{"compound": "gaseous n-C3F7OCF=CF2⁺", "system": "doublet, cation of: perfluoro(propyl vinyl ether)", "method": "ωB97X-D3(BJ)", "highest Hirshfeld atomic spin density on any F atom": 0.10, "minimum C atomic spin population (Hirshfeld)": 0.00, "highest Hirshfeld atomic spin density on any C atom": 0.35, "Hirshfeld atomic spin population of oxygen": 0.15}
{"compound": "gaseous TiF4(thf)⁻", "system": "doublet, anion of: tetrafluoro(tetrahydrofuran)titanium", "method": "ωB97X-D3(BJ)", "highest Hirshfeld atomic spin density on any F atom": 0.03, "Hirshfeld spin population on the tetrahydrofuran ligand": 0.01}
{"compound": "gaseous WF5(OSiMe3)⁻", "system": "doublet, anion of: pentafluoro(trimethylsiloxo)tungsten", "method": "ωB97X-D3(BJ)", "highest Hirshfeld atomic spin density on any F atom": 0.06, "Hirshfeld spin population on the trimethylsiloxo ligand": 0.00}
{"compound": "gaseous MoF3(NH2)⁻", "system": "quartet, anion of: amidotrifluoromolybdenum", "method": "ωB97X-D3(BJ)", "highest Hirshfeld atomic spin density on any F atom": 0.11, "Hirshfeld spin density on the amido ligand": 0.06}
{"compound": "gaseous WF5(OiPr)⁻", "system": "doublet, anion of: pentafluoro(isopropoxo)tungsten", "method": "ωB97X-D3(BJ)", "highest Hirshfeld atomic spin density on any F atom": 0.05, "Hirshfeld spin on the isopropoxo ligand": 0.00}
{"compound": "gaseous IrF3(NH2)", "system": "name: amidotrifluoroiridium", "method": "ωB97X-D3(BJ)", "highest Hirshfeld atomic spin density on any F atom": 0.20, "Hirshfeld spin density on the amido ligand": 0.47}